Task: estimate the r2SCAN result for Hf2CuZn (Amm2).
Answer: imaginary part of the interband dielectric function at 3 eV 7.1 and imaginary part of the interband dielectric function at 5 eV 8.9

Q: What does r2SCAN give for SrRh4Zn8 (I4/mmm)?
A: The imaginary part of the interband dielectric function at 0.5 eV is 59, the imaginary part of the interband dielectric function at 0.75 eV is 37, the imaginary part of the interband dielectric function at 1 eV is 27, the imaginary part of the interband dielectric function at 1.25 eV is 19, the imaginary part of the interband dielectric function at 1.5 eV is 14 and the imaginary part of the interband dielectric function at 2 eV is 11.

Task: estimate the r2SCAN result for Mg8AgAl2 (Immm).
Answer: imaginary part of the interband dielectric function at 0.5 eV 90, imaginary part of the interband dielectric function at 0.75 eV 44, imaginary part of the interband dielectric function at 1 eV 35, imaginary part of the interband dielectric function at 1.25 eV 67, imaginary part of the interband dielectric function at 1.5 eV 53 and imaginary part of the interband dielectric function at 2 eV 27

Task: estimate the r2SCAN result for Rh2PtSn4 (R-3m).
Answer: imaginary part of the interband dielectric function at 3 eV 14 and imaginary part of the interband dielectric function at 5 eV 9.0